Computed values

- DyAsO4 in I41/amd, (110) surface, 5.0 Å film: HSE06 hybrid DFT VBM depth below vacuum 8.77 eV